Computed values

| Formula | Space group | Functional | Result |
|---|---|---|---|
| Rb₂OsO₂Cl₄ | I4/mmm | r2SCAN+rVV10 | n(Rb 4p) per atom summed over filled states 6.0; occupied Rb 4p band center relative to the valence band maximum -9.31 eV; n(Os 5d) per atom summed over filled states 5.4; occupied Os 5d band center relative to the valence band maximum -4.30 eV; n(O 2p) per atom summed over filled states 4.6; occupied O 2p band center relative to the valence band maximum -3.24 eV |
| Cu₆TiNbTe₈ | P-4m2 | r2SCAN+rVV10 | n(Cu 3d) per atom summed over filled states 9.7; occupied Cu 3d band centre relative to EF -2.43 eV; n(Ti 3d) per atom summed over filled states 2.9; occupied Ti 3d band centre relative to EF -1.56 eV; n(Nb 4d) per atom summed over filled states 4.4; occupied Nb 4d band centre relative to EF -2.42 eV |
| Sc4Np4O11 | Pm | r2SCAN+U | n(O 2p) per atom summed over filled states 4.9; occupied O 2p band center relative to the valence band maximum -5.39 eV |
| SnVSe₂ | P6₃/mmc | r2SCAN meta-GGA | n(Sn 5s) per atom summed over filled states 1.7; occupied Sn 5s band centre relative to EF -6.56 eV; n(Sn 5p) per atom summed over filled states 2.1; occupied Sn 5p band centre relative to EF -3.22 eV; n(V 3d) per atom summed over filled states 3.9; occupied V 3d band centre relative to EF -2.11 eV |
| Ni4Cu3Si | I4/mmm | r2SCAN meta-GGA | n(Ni 3d) per atom summed over filled states 8.9; occupied Ni 3d band centre relative to EF -1.86 eV; n(Cu 3d) per atom summed over filled states 9.7; occupied Cu 3d band centre relative to EF -3.02 eV; n(Si 3p) per atom summed over filled states 3.1; occupied Si 3p band centre relative to EF -5.04 eV |
| Ba₅ZnI₄ | I4/m | r2SCAN+rVV10 | n(Ba 5p) per atom summed over filled states 6.0; occupied Ba 5p band centre relative to EF -14.90 eV; n(Zn 3d) per atom summed over filled states 10; occupied Zn 3d band centre relative to EF -7.04 eV; n(I 5p) per atom summed over filled states 5.7; occupied I 5p band centre relative to EF -5.46 eV |
| Pt₇BiSb₂ | I4/mmm | r2SCAN meta-GGA | n(Pt 5d) per atom summed over filled states 9.1; occupied Pt 5d band centre relative to EF -3.40 eV; n(Bi 6s) per atom summed over filled states 1.8; occupied Bi 6s band centre relative to EF -11.29 eV; n(Bi 6p) per atom summed over filled states 3.0; occupied Bi 6p band centre relative to EF -5.23 eV |
| SnP₃O₉ | P-6c2 | r2SCAN meta-GGA | n(O 2p) per atom summed over filled states 4.7; occupied O 2p band center relative to the valence band maximum -5.98 eV |